Simulation summary

wurtzite AlN:B with 8.33% cation substitution and B columns running along the c axis, stress: 0, cell: Al$_{44}$B$_{4}$N$_{48}$, polarization reversal path: lowest found without constraints, formula units switched: 48
functional: r2SCAN+rVV10
cell volume per cation at the saddle point: 20.20 Å3
axial ratio c/a of the saddle-point configuration: 1.604
calculated VBM–CBM gap (at the transition state): 4.58 eV

tetragonal P42/nmc ZrO$_{2}$ with Ba substituting 3.12% of the cation sites and charge-compensating vacancies on 1.56% of the O sites, in-plane lattice fixed to the polar phase's (111) plane at 0% biaxial strain, most stable orientation of this phase, one Zr$_{31}$BaO$_{63}$ special quasirandom structure
functional: r2SCAN+rVV10
volume/cation: 34.10 Å3
(σ$_{xx}$ + σ$_{yy}$)/2 with z along the plane normal, tensile positive: 0.7 GPa

wurtzite Al0.75Sc0.25N with B on 8.33% of the cation sites, stress-free, one quasi-random Al32Sc12B4N48 cell, uniform polarization reversal through the layered hexagonal structure
functional: r2SCAN+rVV10
cell volume per cation at the saddle point: 21.06 Å3
axial ratio c/a of the saddle-point configuration: 1.306
calculated VBM–CBM gap (at the transition state): 2.16 eV

Pca2_1 ZrO$_{2}$:(Al,Ge) with 12.5% Al and 6.25% Ge on the cation sublattice and 3.12% charge-compensating V_O on the O sublattice, fully relaxed, single Zr$_{26}$Al$_{4}$Ge$_{2}$O$_{62}$ SQS
functional: r2SCAN+rVV10
remark: the polar phase is strongly distorted
volume/cation: 33.39 Å3
d$_{polar}$, anion average, referenced to fluorite sites: 0.145 Å

polar orthorhombic (Pca21) Hf0.5Zr0.5O2 with Lu on 6.25% of the cation sites and compensating vacancies on 1.56% of the O sites, (001) film at -2% biaxial strain, one quasi-random Hf15Zr15Lu2O63 cell
functional: r2SCAN+rVV10
volume/cation: 32.85 Å3
d$_{polar}$, anion average, referenced to fluorite sites: 0.285 Å
(σ$_{xx}$ + σ$_{yy}$)/2 with z along the plane normal, tensile positive: -9.8 GPa

layered hexagonal (held flat) Al0.75Sc0.25N with compensating vacancies on 4.17% of the cation sites and compensating vacancies on 4.17% of the N sites, stress-free, one quasi-random Al34Sc12N46 cell
functional: r2SCAN+rVV10
volume/cation: 21.31 Å3
ratio of lattice constants c/a: 1.260

antipolar orthorhombic (Pbca) ZrO2 with Sr on 6.25% of the cation sites and compensating vacancies on 3.12% of the O sites, with the dopants filling adjacent cation planes in turn, normal to the polar phase's b axis, stress-free, Zr30Sr2O62 cell
functional: r2SCAN+rVV10
volume/cation: 34.31 Å3

HfO$_{2}$ in the antipolar Pbca structure, dual-substituted on the cation sublattice with 12.5% Y and 12.5% Nb, fully relaxed, single Hf$_{24}$Y$_{4}$Nb$_{4}$O$_{64}$ SQS
functional: r2SCAN+rVV10
volume/cation: 33.27 Å3

sphalerite-type AlN with Dy occupying 8.33% of the cation sublattice, fully relaxed, single Al$_{44}$Dy$_{4}$N$_{48}$ SQS
functional: r2SCAN+rVV10
volume/cation: 21.85 Å3

O-deficient, N-doped monoclinic ZrO$_{2}$ (P21/c), 3.12% of anion sites holding N and 1.56% of O sites empty for charge neutrality, lattice-matched to the (111) plane of the polar phase at 0% biaxial strain, in its own lowest-energy orientation, Zr$_{32}$O$_{61}$N$_{2}$ supercell
functional: r2SCAN+rVV10
remark: the monoclinic phase is strongly distorted
volume/cation: 35.58 Å3
(σ$_{xx}$ + σ$_{yy}$)/2 with z along the plane normal, tensile positive: 3.3 GPa

Cr-doped wurtzite AlN with Cr on 41.7% of cation sites, fully relaxed, single Al$_{28}$Cr$_{20}$N$_{48}$ SQS
functional: r2SCAN+rVV10
remark: an electronic state is unsure
volume/cation: 21.44 Å3
ratio of lattice constants c/a: 1.512
mean dimensionless internal parameter, u: 0.3981
spin-only net moment per cell, calculation started from ferromagnetic alignment: 60 μB

Pca2_1 Hf$_{0.5}$Zr$_{0.5}$O$_{2}$:(Gd,Ce) with 12.5% Gd and 6.25% Ce on the cation sublattice and 3.12% charge-compensating V_O on the O sublattice, fully relaxed, single Hf$_{13}$Zr$_{13}$Gd$_{4}$Ce$_{2}$O$_{62}$ SQS
functional: r2SCAN+rVV10
remark: the polar phase is strongly distorted; a more distorted form of the stress-free polar phase is lower
volume/cation: 34.71 Å3
d$_{polar}$, anion average, referenced to fluorite sites: 0.167 Å

wurtzite Al$_{0.75}$Sc$_{0.25}$N with substitutional Zn (4.17% of cations) and substitutional O (4.17% of anions), zero pressure, single Al$_{34}$Sc$_{12}$Zn$_{2}$N$_{46}$O$_{2}$ SQS realization, uniform (no nucleation or domain walls) switching through the layered hexagonal structure
functional: r2SCAN+rVV10
cell volume per cation at the saddle point: 21.45 Å3
axial ratio c/a of the saddle-point configuration: 1.284
calculated VBM–CBM gap (at the transition state): 2.25 eV

Hf$_{0.5}$Zr$_{0.5}$O$_{2}$ (polar orthorhombic Pca2₁) doped with Be on 3.12% of the cation sublattice and charge-balanced by vacancies on 1.56% of O sites, fully relaxed, single Zr$_{16}$Hf$_{15}$BeO$_{63}$ SQS
functional: r2SCAN+rVV10
volume/cation: 33.56 Å3
d$_{polar}$, anion average, referenced to fluorite sites: 0.236 Å

Ga-doped wurtzite Al$_{0.75}$Sc$_{0.25}$N with Ga on 16.7% of cation sites, (0001) film, +3% biaxial strain, one Al$_{28}$Sc$_{12}$Ga$_{8}$N$_{48}$ SQS, lowest-barrier unconstrained switching path found, 48 f.u.
functional: r2SCAN+rVV10
cell volume per cation at the saddle point: 23.31 Å3
axial ratio c/a of the saddle-point configuration: 1.465
calculated VBM–CBM gap (at the transition state): 2.93 eV

tetragonal (P42/nmc) ZrO2 with N on 1.56% of the anion sites and F on 1.56% of the anion sites, relaxed lattice, Zr$_{32}$O$_{62}$NF simulation cell
functional: r2SCAN+rVV10
volume/cation: 33.65 Å3

wurtzite GaN with Mg on 18.8% of the cation sites and compensating vacancies on 6.25% of the N sites, fully relaxed, single Ga$_{39}$Mg$_{9}$N$_{45}$ SQS
functional: r2SCAN+rVV10
volume/cation: 23.64 Å3
ratio of lattice constants c/a: 1.612
mean dimensionless internal parameter, u: 0.3863

Hf$_{0.5}$Zr$_{0.5}$O$_{2}$ (polar orthorhombic Pca2₁) doped with Sc on 12.5% of the cation sublattice and charge-balanced by vacancies on 3.12% of O sites, (001) film, 0% epitaxial strain, one Hf$_{14}$Zr$_{14}$Sc$_{4}$O$_{62}$ SQS supercell
functional: r2SCAN+rVV10
volume/cation: 33.44 Å3
d$_{polar}$, anion average, referenced to fluorite sites: 0.221 Å
(σ$_{xx}$ + σ$_{yy}$)/2 with z along the plane normal, tensile positive: 0.0 GPa

P42/nmc Hf$_{0.5}$Zr$_{0.5}$O$_{2}$ containing 6.25 cation% La, 6.25 cation% Y and compensating vacancies on 3.12% of O sites, fully relaxed, single Hf$_{14}$Zr$_{14}$La$_{2}$Y$_{2}$O$_{62}$ SQS
functional: r2SCAN+rVV10
volume/cation: 34.00 Å3

tetragonal P42/nmc HfO$_{2}$ with Ca substituting 3.12% of the cation sites and charge-compensating vacancies on 1.56% of the O sites, in-plane lattice fixed to the polar phase's (111) plane at +2% biaxial strain, most stable orientation of this phase, one Hf$_{31}$CaO$_{63}$ special quasirandom structure
functional: r2SCAN+rVV10
remark: the tetragonal cell is distorted, and is tetragonal only on average
volume/cation: 33.65 Å3
(σ$_{xx}$ + σ$_{yy}$)/2 with z along the plane normal, tensile positive: 2.3 GPa

polar o-phase (Pca21) ZrO$_{2}$ containing uncompensated O vacancies at a site concentration of 1.56%, Zr$_{32}$O$_{63}$ supercell, -2% biaxial strain in the (001) film plane
functional: r2SCAN+rVV10
volume/cation: 32.95 Å3
d$_{polar}$, anion average, referenced to fluorite sites: 0.313 Å
(σ$_{xx}$ + σ$_{yy}$)/2 with z along the plane normal, tensile positive: -9.7 GPa

ZrO$_{2}$ (polar orthorhombic Pca2₁) doped with Sc on 6.25% of the cation sublattice and charge-balanced by vacancies on 1.56% of O sites, (001) film, +2% biaxial strain, one Zr$_{30}$Sc$_{2}$O$_{63}$ SQS, lowest-barrier unconstrained switching path found, 32 f.u.
functional: r2SCAN+rVV10
cell volume per cation at the saddle point: 35.03 Å3
calculated VBM–CBM gap (at the transition state): 4.00 eV

sphalerite-type AlN with Sb occupying 16.7% of the cation sublattice, fully relaxed, single Al$_{40}$Sb$_{8}$N$_{48}$ SQS
functional: r2SCAN+rVV10
volume/cation: 22.66 Å3

Pca2_1 HfO$_{2}$:(Gd,Sc) with 3.12% Gd and 3.12% Sc on the cation sublattice and 1.56% charge-compensating V_O on the O sublattice, mechanically free, single SQS configuration Hf$_{30}$GdScO$_{63}$, uniform polarization flip, spacer layers turn polar and polar layers turn into spacers
functional: r2SCAN+rVV10
remark: another path to the same state is lower; 4f levels left out
cell volume per cation at the saddle point: 35.50 Å3
calculated VBM–CBM gap (at the transition state): 4.16 eV

tetragonal (P42/nmc) ZrO2 with Er on 6.25% of the cation sites and compensating vacancies on 1.56% of the O sites, clamped to the polar phase's (111) plane at +2% biaxial strain, in its own lowest orientation, one quasi-random Zr30Er2O63 cell
functional: r2SCAN+rVV10
remark: the tetragonal cell is distorted, and is tetragonal only on average
volume/cation: 34.45 Å3
(σ$_{xx}$ + σ$_{yy}$)/2 with z along the plane normal, tensile positive: 3.4 GPa

polar orthorhombic (Pca21) Hf0.5Zr0.5O2 with Ge on 6.25% of the cation sites, (001) film at +1% biaxial strain, one quasi-random Hf15Zr15Ge2O64 cell
functional: r2SCAN+rVV10
volume/cation: 33.92 Å3
d$_{polar}$, anion average, referenced to fluorite sites: 0.225 Å
(σ$_{xx}$ + σ$_{yy}$)/2 with z along the plane normal, tensile positive: 3.9 GPa

ZrO$_{2}$ (polar orthorhombic Pca2₁) doped with Ni on 6.25% of the cation sublattice and charge-balanced by vacancies on 3.12% of O sites, stress-free, one Zr$_{30}$Ni$_{2}$O$_{62}$ SQS, homogeneous ferroelectric reversal along the tetragonal-mediated path
functional: r2SCAN+rVV10
cell volume per cation at the saddle point: 33.72 Å3
calculated VBM–CBM gap (at the transition state): 2.14 eV

polar orthorhombic (Pca21) ZrO2 with Mn on 6.25% of the cation sites and compensating vacancies on 3.12% of the O sites, stress-free, one quasi-random Zr30Mn2O62 cell
functional: r2SCAN+rVV10
volume/cation: 33.95 Å3
d$_{polar}$, anion average, referenced to fluorite sites: 0.265 Å
spin-only net moment per cell, calculation started from ferromagnetic alignment: 10 μB

B-doped wurtzite GaN with B on 16.7% of cation sites, (0001) film, +1% epitaxial strain, one Ga$_{40}$B$_{8}$N$_{48}$ SQS supercell
functional: r2SCAN+rVV10
volume/cation: 20.80 Å3
ratio of lattice constants c/a: 1.611
mean dimensionless internal parameter, u: 0.3790
(σ$_{xx}$ + σ$_{yy}$)/2 with z along the plane normal, tensile positive: 4.3 GPa

La-doped wurtzite Al$_{0.75}$Sc$_{0.25}$N with La on 8.33% of cation sites, ε = +2% (biaxial), (0001) film, Al$_{32}$Sc$_{12}$La$_{4}$N$_{48}$ SQS supercell, collective wurtzite-to-wurtzite inversion via the layered-hexagonal geometry
functional: r2SCAN+rVV10
cell volume per cation at the saddle point: 22.35 Å3
axial ratio c/a of the saddle-point configuration: 1.364
calculated VBM–CBM gap (at the transition state): 1.81 eV

sphalerite-type ZnO with Be occupying 4.17% of the cation sublattice, fully relaxed, single Zn$_{46}$Be$_{2}$O$_{48}$ SQS
functional: r2SCAN+rVV10
volume/cation: 22.87 Å3

wurtzite Al0.75Sc0.25N with O on 6.25% of the anion sites and compensating vacancies on 2.08% of the cation sites, (0001) film at +2% biaxial strain, one quasi-random Al35Sc12N45O3 cell
functional: r2SCAN+rVV10
volume/cation: 22.90 Å3
ratio of lattice constants c/a: 1.491
mean dimensionless internal parameter, u: 0.4022
(σ$_{xx}$ + σ$_{yy}$)/2 with z along the plane normal, tensile positive: 6.3 GPa